Computed values

At the PBEsol+SOC level, trigonal NaLiReI6 (P312) (remark: not the ground state) shows a total magnetic moment per atom of 0.32 Bohr magnetons per atom.
According to DFT (PBEsol), Mn2Fe3Ge3 (R-3m) (remark: doubtful) has a total magnetic moment per atom of 0.25 Bohr magnetons per atom.
According to LDA+SOC, rhombohedral LaFeO3 (R-3c) has a total magnetic moment per atom of 0.53 Bohr magnetons per atom. As measured, LaFeO3 (orthorhombic perovskite, Pnma) has a saturation moment per atom of 0.0088 μB (single crystal, in a saturating field, weak ferromagnetic moment of canted antiferromagnet, bulk).
According to r2SCAN meta-GGA, orthorhombic Hf2Ir2CoNiAlGa (I2_12_12_1) has a total magnetic moment per atom of 0.18 Bohr magnetons per atom.
At the r2SCAN meta-GGA level, orthorhombic Fe4CoIr7 (Cmmm) (remark: not the ground state) shows a total magnetic moment per atom of 1.20 Bohr magnetons per atom.
At the HSE12 level, Mn2Bi3 (R-3c) shows a total magnetic moment per atom of 1.53 Bohr magnetons per atom.
At the DFT (PBEsol) level, tetragonal RhCo (I4_1/amd) (remark: doubtful) shows a total magnetic moment per atom of 0.79 Bohr magnetons per atom.
According to LDA+U, the (0001) surface plane of rhombohedral MgMn2F6 (R-3) (thickness t = 10.1 Å) has a total magnetic moment per atom of 1.11 Bohr magnetons per atom.
According to r2SCAN meta-GGA, tetragonal UCoP2 (P4/nmm) has a total magnetic moment per atom of 0.65 Bohr magnetons per atom.
According to LDA+U+SOC, trigonal TlCrVI6 (P312) has a total magnetic moment per atom of 0.67 Bohr magnetons per atom.
At the MVS level, monoclinic Mn2Ta2O7 (C2/m) (remark: not the ground state) shows a total magnetic moment per atom of 0.91 Bohr magnetons per atom.
According to HSE06+D3(BJ), orthorhombic NbV3Se8 (Imm2) has a total magnetic moment per atom of 0.33 Bohr magnetons per atom.
According to DFT (PBEsol), a (100) slab of YMnSiN (≈7-Å-thick layer with the outermost Mn substituted by Co, indices in the ordered crystal's lattice basis) has a total magnetic moment per atom of 0.25 Bohr magnetons per atom.
At the r2SCAN meta-GGA level, the (110) surface of Pd2NiAu (P4/mmm) (5.9 Å film) shows a total magnetic moment per atom of 0.42 Bohr magnetons per atom.
According to DFT-LDA, cubic Fe3As (Pm-3m) has a total magnetic moment per atom of 0.83 Bohr magnetons per atom.
According to DFT (PBEsol), the (100) surface plane of monoclinic CrFe2Pd8 (C2/m) (thickness t = 13.2 Å) (remark: not the ground state) has a total magnetic moment per atom of 1.02 Bohr magnetons per atom.
At the r2SCAN meta-GGA level, a (001) slab of NiGaO3 (film thickness ca. 9 Å, {0001} surface in the underlying hexagonal setting, Sc substitution at the outermost Ga positions) shows a total magnetic moment per atom of 0.20 Bohr magnetons per atom.
According to DFT-LDA, monoclinic VPt3S2Se6 (Pm) has a total magnetic moment per atom of 0.11 Bohr magnetons per atom.
At the r2SCAN meta-GGA level, the (100) surface plane of tetragonal Cs2MnF2Cl4 (I4/mmm) (thickness t = 3.4 Å) shows a total magnetic moment per atom of 0.33 Bohr magnetons per atom.
According to r2SCAN meta-GGA, monoclinic CoPdNi3 (Cm) has a total magnetic moment per atom of 0.87 Bohr magnetons per atom.
At the DFT-LDA level, the (11-20) surface plane of trigonal MnNi3Ga2 (P-3m1) (thickness t = 8.1 Å) shows a total magnetic moment per atom of 0.71 Bohr magnetons per atom.
At the HISS level, a sheet of CuS2C2O6F6 (P-1) (2 layers) shows a total magnetic moment per atom of 0.06 Bohr magnetons per atom.
According to DFT-LDA, Co3TlInO8 (Cm) (remark: doubtful: the smearing may have much effect on the result) has a total magnetic moment per atom of 0.08 Bohr magnetons per atom.
According to PBEsol+SOC, the (100) surface plane of tetragonal PdNi4Cu4 (I4/mmm) (thickness t = 7.6 Å) has a total magnetic moment per atom of 0.22 Bohr magnetons per atom.